First-principles data

With r²SCAN, we obtain for SrCu2As2 (C2/m) a phonon-limited resistivity at 300 K along the most conductive direction (r2SCAN, with any spin-orbit correction) of 29.13 μΩ-cm.

With r²SCAN, we obtain for TcAl (P4/nmm) a phonon-limited resistivity at 300 K along the most conductive direction (r2SCAN, with any spin-orbit correction) of 20.43 μΩ-cm.

With r²SCAN, we obtain for Y2Cu2Ge3 (Cmcm) (spin-orbit: if heavy) a phonon-limited resistivity at 300 K along the most conductive direction (r2SCAN, with any spin-orbit correction) of 45.99 μΩ-cm, a maximum-to-minimum directional resistivity ratio from r2SCAN with any spin-orbit coupling correction of 2.06, a phonon-limited resistivity at 77 K from the Ziman formula (r2SCAN, including any spin-orbit correction) of 10.56 μΩ-cm, a r2SCAN phonon-limited temperature coefficient of resistivity α at 300 K with any correction for spin-orbit coupling of 0.353 % per K, a r2SCAN Drude scattering time τ of electrons at 300 K, including any SOC correction of 7.8 fs and a r2SCAN plasma frequency of 3.30 eV.

With r²SCAN, we obtain for ScTcAl (Imma) a phonon-limited resistivity at 300 K along the most conductive direction (r2SCAN, with any spin-orbit correction) of 22.87 μΩ-cm.

With r²SCAN, we obtain for Y3Ni2Ga7 (Cmmm) a phonon-limited resistivity at 300 K along the most conductive direction (r2SCAN, with any spin-orbit correction) of 23.79 μΩ-cm.

Calculations on B2 PdAl with r²SCAN yield a phonon-limited resistivity at 300 K along the most conductive direction (r2SCAN, with any spin-orbit correction) of 7.45 μΩ-cm.

Calculations on Ti2GeN (P63/mmc) with r²SCAN yield a phonon-limited resistivity at 300 K along the most conductive direction (r2SCAN, with any spin-orbit correction) of 15.19 μΩ-cm.

Calculations on Tb4Ni3Rh (Pmm2) with r²SCAN yield a phonon-limited resistivity at 300 K along the most conductive direction (r2SCAN, with any spin-orbit correction) of 30.05 μΩ-cm.

Calculations on ScZrAs2 (I41/amd) with r²SCAN yield a phonon-limited resistivity at 300 K along the most conductive direction (r2SCAN, with any spin-orbit correction) of 23.41 μΩ-cm.

With r²SCAN, we obtain for Nb2CdC (P63/mmc) a phonon-limited resistivity at 300 K along the most conductive direction (r2SCAN, with any spin-orbit correction) of 42.94 μΩ-cm.

With r²SCAN, we obtain for Ti2Mo2C3 (R-3m) (spin-orbit: if heavy) a phonon-limited resistivity at 300 K along the most conductive direction (r2SCAN, with any spin-orbit correction) of 25.89 μΩ-cm, a maximum-to-minimum directional resistivity ratio from r2SCAN with any spin-orbit coupling correction of 1.62, a phonon-limited resistivity at 77 K from the Ziman formula (r2SCAN, including any spin-orbit correction) of 2.77 μΩ-cm, a r2SCAN phonon-limited temperature coefficient of resistivity α at 300 K with any correction for spin-orbit coupling of 0.442 % per K, a r2SCAN Drude scattering time τ of electrons at 300 K, including any SOC correction of 7.1 fs and a ħω_p (r2SCAN, incl. any SOC correction) of 4.81 eV.

Calculations on Sc3As2S (Immm) with r²SCAN yield a phonon-limited resistivity at 300 K along the most conductive direction (r2SCAN, with any spin-orbit correction) of 16.36 μΩ-cm.

Calculations on Sc5GeS5 (C2/m) with r²SCAN yield a phonon-limited resistivity at 300 K along the most conductive direction (r2SCAN, with any spin-orbit correction) of 23.54 μΩ-cm.

Calculations on Ti3Al3C (Fd-3m) with r²SCAN yield a phonon-limited resistivity at 300 K along the most conductive direction (r2SCAN, with any spin-orbit correction) of 116.62 μΩ-cm.

With r²SCAN, we obtain for TiNb5 (Cmmm) a phonon-limited resistivity at 300 K along the most conductive direction (r2SCAN, with any spin-orbit correction) of 32.11 μΩ-cm.

Calculations on LaPdCd2 (Cmcm) with r²SCAN yield a phonon-limited resistivity at 300 K along the most conductive direction (r2SCAN, with any spin-orbit correction) of 20.19 μΩ-cm.

With r²SCAN, we obtain for Zr5C3As2 (R-3m) a phonon-limited resistivity at 300 K along the most conductive direction (r2SCAN, with any spin-orbit correction) of 25.38 μΩ-cm.

Calculations on Y5Ti3N8 (R-3m) with r²SCAN yield a phonon-limited resistivity at 300 K along the most conductive direction (r2SCAN, with any spin-orbit correction) of 38.11 μΩ-cm.

With r²SCAN, we obtain for Sc5SiSe5 (C2/m) a phonon-limited resistivity at 300 K along the most conductive direction (r2SCAN, with any spin-orbit correction) of 24.59 μΩ-cm.

Calculations on YMg3Ga2 (Immm) with r²SCAN yield a phonon-limited resistivity at 300 K along the most conductive direction (r2SCAN, with any spin-orbit correction) of 76.39 μΩ-cm.

Calculations on Ba4O3 (R-3m) with r²SCAN yield a phonon-limited resistivity at 300 K along the most conductive direction (r2SCAN, with any spin-orbit correction) of 63.87 μΩ-cm.